First-principles data

crystal & case & functional & result \\
\hline
Sb3ScSe2Te4 & sheet, uniaxial strain of +1.2% in the sheet plane, transverse to the shortest primitive vector & DFT (PBE) & E(ε) − E(0) 0.588 meV per atom; uniaxial stress (tension positive) 0.524 N/m \\
zinc blende CdTe & under biaxial strain of -0.75% in the (001) plane & PBEsol+D3 & E(ε) − E(0) 0.533 meV per atom; mean biaxial stress (tension positive) -0.310 GPa \\